Calculated properties

r²SCAN predicts that LaY2S4 (space group #63) has a nearest-neighbour bond length d(Y–S) of 2.69 Å and a nearest-neighbour bond length d(La–S) of 2.89 Å.

r²SCAN+U predicts that LaCrGeO5 (space group Pbam) has a nearest-neighbour bond length d(Ge–O) of 1.78 Å, a nearest-neighbour bond length d(Cr–O) of 1.97 Å and a nearest-neighbour bond length d(La–O) of 2.37 Å.

r²SCAN+U+rVV10 predicts that CdMn3Cl8 (space group #166) has a nearest-neighbour bond length d(Mn–Cl) of 2.55 Å and a nearest-neighbour bond length d(Cd–Cl) of 2.62 Å.

r²SCAN predicts that Sc3RuC3 (space group #63) has a nearest-neighbour bond length d(Ru–C) of 1.90 Å and a nearest-neighbour bond length d(Sc–C) of 2.21 Å.

r²SCAN+rVV10 gives K5AuO2Br2 (space group #55) a nearest-neighbour bond length d(Au–O) of 2.01 Å, a nearest-neighbour bond length d(K–O) of 2.54 Å and a nearest-neighbour bond length d(K–Br) of 3.33 Å.

r²SCAN predicts that KInF4 (space group Pnma) has a nearest-neighbour bond length d(In–F) of 2.02 Å and a nearest-neighbour bond length d(K–F) of 2.66 Å.

r²SCAN gives Ta2MnRh9 (space group #123) a nearest-neighbour bond length d(Ta–Rh) of 2.69 Å, a nearest-neighbour bond length d(Mn–Rh) of 2.71 Å and a nearest-neighbour spacing d(Rh–Rh) of 2.71 Å.

r²SCAN predicts that Pd9Au2Bi4 (space group #164) has a nearest-neighbour bond length d(Pd–Bi) of 2.67 Å, a nearest-neighbour spacing d(Pd–Pd) of 2.82 Å and a nearest-neighbour bond length d(Pd–Au) of 2.83 Å.

r²SCAN predicts that RuTeSe (space group #14) has a nearest-neighbour bond length d(Ru–Se) of 2.51 Å and a nearest-neighbour bond length d(Ru–Te) of 2.59 Å.

r²SCAN gives trinickel carbide (space group #182) a nearest-neighbour bond length d(Ni–C) of 1.87 Å.

r²SCAN gives Fe2NiRh (space group Cmmm) a nearest-neighbour bond length d(Fe–Ni) of 2.56 Å and a nearest-neighbour bond length d(Fe–Rh) of 2.56 Å.

r²SCAN+U predicts that Bi2ZnMnO6 (space group #99) has a nearest-neighbour bond length d(Mn–O) of 1.77 Å, a nearest-neighbour bond length d(Zn–O) of 1.88 Å and a nearest-neighbour bond length d(Bi–O) of 2.32 Å.

r²SCAN gives Ca2LaRh2 (space group #71) a nearest-neighbour spacing d(Rh–Rh) of 2.71 Å, a nearest-neighbour bond length d(La–Rh) of 2.73 Å and a nearest-neighbour bond length d(Ca–Rh) of 3.11 Å.

r²SCAN gives LaAu4Ge (space group Cmcm) a nearest-neighbour bond length d(Au–Ge) of 2.57 Å, a nearest-neighbour spacing d(Au–Au) of 2.74 Å and a nearest-neighbour bond length d(La–Au) of 3.03 Å.

r²SCAN+rVV10 predicts that C7H13O8N (space group #1) has a nearest-neighbour bond length d(H–O) of 0.97 Å, a nearest-neighbour bond length d(H–N) of 1.03 Å, a nearest-neighbour bond length d(C–H) of 1.08 Å and a nearest-neighbour bond length d(C–O) of 1.22 Å.

r²SCAN predicts that NbFeSi (space group #11) has a nearest-neighbour bond length d(Fe–Si) of 2.34 Å and a nearest-neighbour bond length d(Nb–Si) of 2.60 Å.

r²SCAN+rVV10 gives CrSb2S4Br (space group C2/m) a nearest-neighbour bond length d(Cr–S) of 2.44 Å, a nearest-neighbour bond length d(Sb–S) of 2.55 Å and a nearest-neighbour bond length d(Sb–Br) of 3.16 Å.

r²SCAN predicts that AgPuTiS4 (space group #74) has a nearest-neighbour bond length d(Ti–S) of 2.44 Å, a nearest-neighbour bond length d(Ag–S) of 2.56 Å and a nearest-neighbour bond length d(Pu–S) of 2.72 Å.

r²SCAN predicts that Li4Er3TmS8 (space group #166) has a nearest-neighbour bond length d(Tm–S) of 2.69 Å, a nearest-neighbour bond length d(Er–S) of 2.70 Å and a nearest-neighbour bond length d(Li–S) of 2.71 Å.

r²SCAN gives Mo2NiP (space group C2/m) a nearest-neighbour bond length d(Ni–P) of 2.18 Å and a nearest-neighbour bond length d(Mo–P) of 2.44 Å.

r²SCAN+rVV10 predicts that Cs2NaYAt6 (space group #225) has a nearest-neighbour bond length d(Y–At) of 3.08 Å, a nearest-neighbour bond length d(Na–At) of 3.14 Å and a nearest-neighbour bond length d(Cs–At) of 4.40 Å.

r²SCAN gives Sc2Nb3Si3 (space group #38) a nearest-neighbour bond length d(Nb–Si) of 2.65 Å, a nearest-neighbour bond length d(Sc–Si) of 2.66 Å and a nearest-neighbour spacing d(Nb–Nb) of 2.67 Å.

r²SCAN gives HfZr2Zn3 (space group P4/mmm) a nearest-neighbour bond length d(Hf–Zn) of 2.84 Å and a nearest-neighbour bond length d(Zr–Zn) of 2.87 Å.

r²SCAN predicts that Heusler YbPd2Sn has a nearest-neighbour bond length d(Pd–Sn) of 2.91 Å and a nearest-neighbour bond length d(Yb–Pd) of 2.91 Å.

r²SCAN+rVV10 gives Cs2AgScI6 (space group #225) a nearest-neighbour bond length d(Sc–I) of 2.88 Å, a nearest-neighbour bond length d(Ag–I) of 2.99 Å and a nearest-neighbour bond length d(Cs–I) of 4.15 Å.

r²SCAN predicts that Sc3MgPd4 (space group #139) has a nearest-neighbour bond length d(Sc–Pd) of 2.79 Å and a nearest-neighbour bond length d(Mg–Pd) of 2.83 Å.

r²SCAN predicts that NbPtAuZn (space group #99) has a nearest-neighbour bond length d(Pt–Zn) of 2.67 Å, a nearest-neighbour bond length d(Au–Zn) of 2.77 Å and a nearest-neighbour bond length d(Nb–Pt) of 2.81 Å.

r²SCAN gives La3CuAl3 (space group #12) a nearest-neighbour bond length d(Cu–Al) of 2.52 Å, a nearest-neighbour spacing d(Al–Al) of 2.60 Å, a nearest-neighbour bond length d(La–Al) of 3.15 Å and a nearest-neighbour bond length d(La–Cu) of 3.19 Å.

r²SCAN+rVV10 gives Tl2Cu2GeTe4 (space group #42) a nearest-neighbour bond length d(Cu–Te) of 2.56 Å, a nearest-neighbour bond length d(Ge–Te) of 2.62 Å and a nearest-neighbour bond length d(Tl–Cu) of 3.45 Å.

r²SCAN gives Sc12AgIn3 (space group P4/mmm) a nearest-neighbour bond length d(Sc–Ag) of 3.13 Å, a nearest-neighbour spacing d(Sc–Sc) of 3.13 Å and a nearest-neighbour bond length d(Sc–In) of 3.19 Å.

r²SCAN predicts that Zr2Rh3Au (space group P-3m1) has a nearest-neighbour bond length d(Zr–Rh) of 2.67 Å and a nearest-neighbour bond length d(Rh–Au) of 2.78 Å.

r²SCAN predicts that HfNb3 (space group #71) has a nearest-neighbour spacing d(Nb–Nb) of 2.76 Å and a nearest-neighbour bond length d(Hf–Nb) of 2.95 Å.